| Formula | Space group | Case | Functional | Result | measured |
|---|---|---|---|---|---|
| SnS2 | - | S-site Sb in a sheet, 1-in-24 replacement | HSEsol | theoretical widest gap near the Fermi level 0.917 eV; theoretical gap between filled and empty levels 0.475 eV; net spin moment of the cell 1 μB; largest spin moment on one atom 0.234 μB | - |
| TiAu2 | I4/mmm, no. 139 | - | r2SCAN meta-GGA | lattice constant a 3.434 Å; lattice constant c 8.584 Å | a = 3.419 Å |
| Cs2RbFeF6 | Fm-3m, no. 225 | (110)-oriented surface, 6.5 Å slab | HSE06 hybrid DFT | electron affinity 1.8 eV | - |
| Ge8Se5S3 | Cm, no. 8 | - | r2SCAN+rVV10 | volume 25 Å³ per atom | - |